DFT results

crystal & system & method & ²⁷Al nuclear quadrupole coupling constant (NQCC) [MHz] & atomic spin population (Voronoi partitioning) [electrons] \\
\hline
corundum (alumina) & oxygen-site phosphorus, charge 0, spin 1/2, about C2 symmetry, nucleus: Al with 5 O at 1.78 to 2.12 Å and 1 P at 2.12 Å, 2.12 Å from the atom with the most spin, mean of 2 alike & r2SCAN on HSE06 geometries & -17.7 & 0.002 \\